DFT results

## FeLi₄NbO₁₂W₂ (P1, No. 1)
r²SCAN results
net magnetization: 0.00 μB per atom